[DFT-HSE06] (001)-oriented BaTm₂S₄ surface (#62), terminated by S over BaS, from the bulk band edges (remark: 4f levels left out): conduction band minimum below the vacuum level = 3.51 eV
[DFT-r2SCAN] (210)-oriented tetragonal BaTiO₃ surface, terminated by a half-occupied layer of BaO over TiO₂, from the bulk band edges: conduction band minimum below the vacuum level = 2.95 eV [lab value: BaTiO3 (P4mm): electron affinity = 3.82 eV]
[DFT-HSE06] (110)-oriented Sr₂TaMoO₆ surface (#87), terminated by Sr₂O₂ over O, from the bulk band edges: conduction band minimum below the vacuum level = 0.51 eV
[DFT-HSE06] C5H6N3NaO7 (P21/m), (101) surface, ending in Na over H2N, from the bulk band edges: conduction band minimum below the vacuum level = 3.85 eV